{"formula": "Bi2MnS4", "sg": "#12", "case": "neutral S_Mn (site 1 of 2), supercell size: 28 atoms", "xc": "r2SCAN50", "remark": "not the ground state", "calculated electronic gap between occupied and empty levels [eV]": 1.895, "total magnetic moment per cell [Bohr magnetons]": 13, "maximum site-projected spin moment [Bohr magnetons]": 4.632}
{"formula": "HgCdS2(010)", "sg": "#26", "case": "7.2 Å thin film", "xc": "PBEsol+D3(BJ)", "calculated direct band gap [eV]": 1.084}
{"formula": "Ga4InAlTe3S3", "sg": "#8", "xc": "SCAN+rVV10", "remark": "doubtful", "harmonic average of the effective mass of holes over crystal directions [m_0]": 0.327}
{"formula": "ZrInAgTe3", "sg": "#11", "xc": "r²SCAN", "ΔEf [eV per atom]": -0.62}
{"formula": "Al2InTi3(110)", "sg": "#123", "case": "4.0 Å thin film", "xc": "r2SCAN+SOC", "electron work function [eV]": 4.08}
{"formula": "Sb2AsS2", "sg": "#12", "case": "B_As, 1 in every 6 substituted", "xc": "rVV10", "substitution energy E_sub [eV]": 2.07}
{"formula": "V2TiC2(010)", "sg": "#71", "case": "8.0 Å thin film", "xc": "HSE", "remark": "doubtful: it includes the strain energy of another functional's geometry", "surface energy σ [J/m2]": 2.43}
{"formula": "AgZnTe2", "sg": "I-42d", "case": "(110) surface, 8.8 Å film", "xc": "PBEsol+D3", "DOS near EF (about ±0.2 eV) [states/eV per atom]": 0.669}
{"formula": "Au4Ba3(010)", "sg": "#71", "case": "11.7 Å thin film", "xc": "r²SCAN", "average nearest-neighbour interatomic distance [Å]": 3.047, "film thickness t from the outermost nuclear positions [Å]": 9.575, "shortest interatomic contact [Å]": 2.746}
{"formula": "K2PtSb2", "sg": "Cmcm", "case": "(100) surface, 6.9 Å film", "xc": "GGA-PBEsol", "surface energy σ [J/m2]": 0.15}
{"formula": "BaInVF6", "sg": "P3m1", "case": "neutral Ba interstitial, 27-atom cell, from the pure elements", "xc": "GGA-PBEsol", "E_f [eV]": -1.15}
{"formula": "IrTa3", "sg": "#223", "xc": "GGA-PBEsol", "average volume per atom [Å³/atom]": 16.7}
{"formula": "CsKSb₃", "sg": "Fmmm, orthorhombic", "case": "Rb on the K site, 1/6 substitution", "xc": "r²SCAN", "substitution energy E_sub [eV]": -0.05}
{"formula": "VNICl3", "case": "atomically thin sheet", "xc": "HSE", "E_vac − E_CBM [eV]": 4.89}
{"formula": "CoCrGe", "sg": "#194", "case": "Ga_Ge, 1 in every 12 substituted", "xc": "GGA-PBEsol", "substitution energy E_sub [eV]": 0.26}
{"formula": "Au3Cu", "sg": "Pm-3m", "case": "As substituting for Au, 1 in 24", "xc": "GGA-PBEsol", "substitution energy E_sub [eV]": 0.66}